{"compound": "MgY₂Pd₃Al₄", "space_group": "P4̄m2", "system": "neutral yttrium vacancy (V_Y), 40-atom supercell, referenced to the pure elements", "method": "SOGGA11", "remark": "doubtful: it includes the strain energy of another functional's geometry", "ΔEf [eV]": 3.31}
{"compound": "ZrO", "space_group": "C2/m", "method": "DFT-r2SCAN", "average bond length from Zr to its 4 closest atoms [Å]": 2.247}
{"compound": "perovskite CaSnO₃", "system": "(100) surface, 5.7 Å thick", "method": "DFT-HSE06", "CBM depth below vacuum [eV]": 3.09}
{"compound": "Mg₂CuAl", "system": "(0001) slab, ~13 Å thick, indexed on the ordered crystal's axes", "method": "DFT-r2SCAN", "N(E) within ~0.2 eV of EF [states/eV per atom]": 0.320}
{"compound": "TaIr₂Cu", "space_group": "P4/mmm", "system": "molybdenum substitutional on tantalum (Mo_Ta), 1/8 substitution", "method": "DFT-r2SCAN", "substitution energy E_sub [eV]": 2.20}
{"compound": "alpha-PbO2", "space_group": "Pbcn", "observed": "PbO2 (β, P42/mnm): optical gap 1.7 eV", "method": "DFT-HSE06", "computed band-gap energy [eV]": 0.21}
{"compound": "In₃Ga₂AlSb₆", "space_group": "P4̄m2", "system": "tin substitutional on gallium (Sn_Ga), 1/4 substitution", "method": "MACE-MPA-0+D3(BJ) (machine-learned potential)", "substitution energy E_sub [eV]": 0.55}
{"compound": "Au₈Ga₂Sb", "space_group": "P1̄", "system": "neutral gallium on the gold site (Ga_Au) (8-fold site), calculated in a cell of 33 atoms", "method": "DFT-HSE06", "N(E) within ~0.4 eV of EF [states/eV per atom]": 0.246}